Computed values

MgGa2Ge in P4/mmm | r2SCAN | unsigned quadrupole coupling constant (QCC) of Ga: 7.98 MHz | Ga NQR frequency ν<sub>NQR</sub> (highest line): 4.11 MHz | Ge-site V<sub>zz</sub>: 9.41 ×10²¹ V/m² | η<sub>Q</sub>(Ge): 0.00 | unsigned quadrupole coupling constant (QCC) of Ge: 44.6 MHz | Ge NQR frequency ν<sub>NQR</sub> (highest line): 7.43 MHz
Ba2PtSn3 in Pmm2, 119Sn Mössbauer spectrum | r2SCAN | average isomer shift relative to CaSnO<sub>3</sub> or SnO<sub>2</sub>: 2.03 mm/s
hexagonal CaRb<sub>6</sub>O<sub>4</sub> in P6<sub>3</sub>mc | r2SCAN | minimum calcium–oxygen bond distance d<sub>min</sub>: 2.23 Å | minimum rubidium–oxygen bond distance d<sub>min</sub>: 2.82 Å
rhombohedral CuSmO<sub>2</sub> in R-3m | r2SCAN shifted to the HSE06 gap (remark: 4f levels left out) | absorption threshold for vertical transitions at α = 1 μm⁻¹: 3.89 eV | theoretical absorption edge offset above E<sub>g</sub>: 0.09 eV | absorption threshold for vertical transitions at α = 10 μm⁻¹: 4.00 eV | optical absorption coefficient for vertical transitions at a wavelength of 589 nm: 0.00 per μm | ideal solar conversion efficiency of a 0.5 micron thick PV cell without phonon-assisted absorption: 0.1 %
orthorhombic AlZnLa in Imm2 | r2SCAN (remark: metallic, and in good metals electrons carry most of the heat) | Wiedemann–Franz estimate of the electron thermal conductivity in PBEsol at room temperature: 14 W/(m K) | Pugh ratio (K/G): 1.34 | compressional wave velocity: 4.50 km s⁻¹ | transverse elastic wave velocity v<sub>t</sub>: 2.75 km s⁻¹ | Debye-averaged speed of sound: 3.04 km s⁻¹ | Debye temperature T<sub>D</sub>: 318 K | minimum phonon thermal conductivity: 0.69 W/(m K)
cubic BiPd<sub>6</sub>Ca<sub>12</sub> in Im-3 | r2SCAN | interband contribution to ε<sub>2</sub> at 3 eV: 5.9 | interband contribution to ε<sub>2</sub> at 5 eV: 3.8
orthorhombic tungsten phosphide | r2SCAN | interband contribution to ε<sub>2</sub> at 0.5 eV: 39 | interband contribution to ε<sub>2</sub> at 0.75 eV: 35 | interband contribution to ε<sub>2</sub> at 1 eV: 36 | interband contribution to ε<sub>2</sub> at 1.25 eV: 31 | interband contribution to ε<sub>2</sub> at 1.5 eV: 26 | interband contribution to ε<sub>2</sub> at 2 eV: 26
orthorhombic BiAu<sub>4</sub>Sb in Amm2 | r2SCAN | mean net atomic charge of Au from Bader analysis: -0.35 e | mean net atomic charge of Bi from Bader analysis: 0.72 e | mean net atomic charge of Sb from Bader analysis: 0.66 e
Fe3Co4Rh in P4/mmm | r2SCAN | interband contribution to ε<sub>2</sub> at 3 eV: 21 | interband contribution to ε<sub>2</sub> at 5 eV: 5.5
monoclinic PrKGeSe<sub>4</sub> in P2<sub>1</sub> | r2SCAN+rVV10 | formation energy from the elements: -1.33 eV atom⁻¹
monoclinic Y<sub>2</sub>WO<sub>10</sub>Te<sub>2</sub> in C2/c | r2SCAN | formation energy from the elements: -2.44 eV atom⁻¹
CsBiCr2O8 in P-3 | r2SCAN | distance to the convex hull: 0.0 meV/atom | E<sub>coh</sub> per atom: 4.57 eV atom⁻¹ | ρ<sub>calc</sub>: 4.23 g/cc | formation enthalpy with spin-orbit coupling: -1.797 eV atom⁻¹